First-principles data

Calculations on a surface Cu atom (bonded to H and 8 Cu; level with the adsorbate-free surface's top heavy atom; one of 3 alike) beside reacted GeH4 (split into GeH3 (on Cu) and H (on Cu)) on pristine copper (100) substrate (surface coverage 0.99 nm⁻²) with PBEsol ΔSCF on r²SCAN+rVV10 geometries (remark: its lab check passed, but had no case like this; other products may be lower) yield a Cu 2p3/2 binding energy (referenced to the Fermi level, calibrated to one measured line) of 932.62 eV and a copper 2p3/2 core-electron binding energy shift (ΔCEBE) from the same level in the substrate of -0.19 eV.